Calculated properties

Calculations on a neutral missing Br atom (VBr) in BaSbBr (space group P2_1/m) with r2SCAN+rVV10 yield a change of the net moment by a vacancy of 0.00 μB.